First-principles data

Crystal  Symmetry  Case  Theory  Mean α$_L$ (300–2400 K) from uMLIP molecular dynamics [ppm/K]  Thermal expansion anisotropy (max − min over the cell axes) from 300 K to 2400 K in MD with a universal interatomic potential [ppm/K]
UTh$_2$O$_6$  P$\bar{3}$m1  temperature: 2400  PET-OMat  17.5  2.0